* HI* → H* + I* on O-precovered Mo(110) (10.7 O/nm²), surface cell area 1.12 nm²: harmonic transition-state theory on RPBE//rev-vdW-DF2 (remark: the layer has a lower arrangement that the search missed; the saddle is mainly another motion than the bond's breaking) log10 of the rate constant of the forward reaction in s⁻¹ at 200 °C 8.7, log10 of the rate constant of the forward reaction in s⁻¹ at 300 °C 9.4, log10 of the rate constant of the forward reaction in s⁻¹ at 400 °C 10.0
* surface step Rh(C<sub>2</sub>H<sub>4</sub>)(acac)* → Rh(C<sub>2</sub>H<sub>4</sub>)* + acac* on the Rh(211) surface, acac: acetylacetonate: harmonic transition-state theory on optB88-vdW//rev-vdW-DF2 (remark: the same calculation in rev-vdW-DF2 missed its lab check on barriers) log10 of the rate constant of the forward reaction in s⁻¹ at 200 °C 9.9, log10 of the rate constant of the forward reaction in s⁻¹ at 300 °C 10.5, log10 of the rate constant of the forward reaction in s⁻¹ at 400 °C 10.9, log10 of the reverse reaction rate per site in s⁻¹ at unit coverages and 300 °C 6.7
* detachment of the CCHCHCHCH ring from Ru(cyclo[CCHCHCHCH])* on Ru(10-11), with both the ring and Ru remaining adsorbed: harmonic transition-state theory on rev-vdW-DF2 (remark: this method missed its lab check on barriers) log10 of the rate constant of the forward reaction in s⁻¹ at 200 °C 6.5, log10 of the rate constant of the forward reaction in s⁻¹ at 300 °C 7.7, log10 of the rate constant of the forward reaction in s⁻¹ at 400 °C 8.6, log10 of the reverse reaction rate per site in s⁻¹ at unit coverages and 300 °C 7.1
* CH<sub>3</sub>OH* → CH<sub>3</sub>* + OH* on Ir(111): harmonic transition-state theory on RPBE//rev-vdW-DF2 log10 of the rate constant of the forward reaction in s⁻¹ at 200 °C -9.9, log10 of the rate constant of the forward reaction in s⁻¹ at 300 °C -5.8, log10 of the rate constant of the forward reaction in s⁻¹ at 400 °C -3.0, log10 of the reverse reaction rate per site in s⁻¹ at unit coverages and 300 °C -5.8, log10 of the reactive sticking coefficient at 300 °C -22.4
* surface reaction CH<sub>3</sub>C(CH<sub>3</sub>)N* + O* ⟶ CH<sub>3</sub>C(CH<sub>2</sub>)N* + OH* on the Ni(111) slab: harmonic transition-state theory on rev-vdW-DF2 (remark: this method missed its lab check on barriers) log₁₀(k<sub>1</sub>/s⁻¹), forward step, per site with θ = 1 for each adsorbed reactant, T = 200 °C 3.5, log₁₀(k<sub>1</sub>/s⁻¹), forward step, per site with θ = 1 for each adsorbed reactant, T = 300 °C 5.1, log₁₀(k<sub>1</sub>/s⁻¹), forward step, per site with θ = 1 for each adsorbed reactant, T = 400 °C 6.2, log10 of the reverse reaction rate per site in s⁻¹ at unit coverages and 300 °C 8.3
* reaction H2* → 2 H* on Si-terminated C49-TiSi2(021) (axes a < c < b): harmonic transition-state theory on RPBE//rev-vdW-DF2 (remark: DFT didn't follow the whole path) log10 of the rate constant of the forward reaction in s⁻¹ at 200 °C 7.2, log10 of the rate constant of the forward reaction in s⁻¹ at 300 °C 7.7, log10 of the rate constant of the forward reaction in s⁻¹ at 400 °C 8.1, log10 of the reverse reaction rate per site in s⁻¹ at unit coverages and 300 °C 6.5, log10 of the reactive sticking coefficient at 300 °C -3.8
* SiH<sub>2</sub>(CH<sub>3</sub>)<sub>2</sub>* → SiH<sub>2</sub>CH<sub>3</sub>* + CH<sub>3</sub>* on Cu(111): harmonic transition-state theory on optB88-vdW//rev-vdW-DF2 (remark: the same calculation in rev-vdW-DF2 missed its lab check on barriers; only an estimate, as no saddle converged) log10 of the rate constant of the forward reaction in s⁻¹ at 200 °C 2.0, log10 of the rate constant of the forward reaction in s⁻¹ at 300 °C 3.8, log10 of the rate constant of the forward reaction in s⁻¹ at 400 °C 5.2, log10 of the reverse reaction rate per site in s⁻¹ at unit coverages and 300 °C 9.0, log10 of the reactive sticking coefficient at 300 °C -8.3
* AlH(CH<sub>3</sub>)F(a) → Al(CH<sub>3</sub>)F(a) + H(a) on the Al-terminated (110) face of Al<sub>3</sub>Ta: harmonic transition-state theory on optB88-vdW//rev-vdW-DF2 (remark: the same calculation in rev-vdW-DF2 missed its lab check on barriers) log10 of the rate constant of the forward reaction in s⁻¹ at 200 °C 6.9, log10 of the rate constant of the forward reaction in s⁻¹ at 300 °C 8.2, log10 of the rate constant of the forward reaction in s⁻¹ at 400 °C 9.1, log10 of the reactive sticking coefficient at 300 °C 0.0
* reaction Al(N(CH3)2)(Cp)* → Al(Cp)* + N(CH3)2* on Al-terminated γ-TiAl(110): harmonic transition-state theory on r²SCAN+rVV10//rev-vdW-DF2 (remark: the same calculation in rev-vdW-DF2 missed its lab check on barriers; the slab's lower magnetic state isn't used) log10 of the rate constant of the forward reaction in s⁻¹ at 200 °C 2.7, log10 of the rate constant of the forward reaction in s⁻¹ at 300 °C 4.6, log10 of the rate constant of the forward reaction in s⁻¹ at 400 °C 5.9, log10 of the reverse reaction rate per site in s⁻¹ at unit coverages and 300 °C 6.3
* the reaction Ti(HBr)NBr* → TiNBr* + HBr* on N/Ti-terminated TiN(100): harmonic transition-state theory on rev-vdW-DF2 (remark: this method missed its lab check on barriers; freeing the products takes more than this barrier; the barrier may be far too high, as the path may not begin at the reactant's lowest pose; only an estimate, as no saddle converged; a reactant or product has no intact minimum) log10 of the rate constant of the forward reaction in s⁻¹ at 200 °C 9.6, log10 of the rate constant of the forward reaction in s⁻¹ at 300 °C 10.1, log10 of the rate constant of the forward reaction in s⁻¹ at 400 °C 10.5
* reaction SiH4* + Cl* → SiH3* + HCl* on Sc/Si-terminated ScSi(010) (axes c < a < b): harmonic transition-state theory on r²SCAN+rVV10//rev-vdW-DF2 (remark: the same calculation in rev-vdW-DF2 missed its lab check on barriers; the program warned about an electronic state; freeing the products takes more than this barrier; probably too high; no saddle, and the path may rise further; a reactant or product has no intact minimum) log₁₀(k<sub>1</sub>/s⁻¹), forward step, per site with θ = 1 for each adsorbed reactant, T = 200 °C -12.9, log₁₀(k<sub>1</sub>/s⁻¹), forward step, per site with θ = 1 for each adsorbed reactant, T = 300 °C -8.1, log₁₀(k<sub>1</sub>/s⁻¹), forward step, per site with θ = 1 for each adsorbed reactant, T = 400 °C -4.8
* the reaction MoNF* → MoF* + N* on Mo/N-terminated β-Mo2N(001): harmonic transition-state theory on optB88-vdW//rev-vdW-DF2 (remark: the same calculation in rev-vdW-DF2 missed its lab check on barriers; the surface itself rearranges) log10 of the rate constant of the forward reaction in s⁻¹ at 200 °C 3.3, log10 of the rate constant of the forward reaction in s⁻¹ at 300 °C 5.0, log10 of the rate constant of the forward reaction in s⁻¹ at 400 °C 6.2, log10 of the reverse reaction rate per site in s⁻¹ at unit coverages and 300 °C 6.5